Simulation summary

- IrLa6O12 in R-3, No. 148, +3% biaxial strain in the (0001) plane, other dimensions held: HSE06 magnetic moment per atom 0.16 μB/atom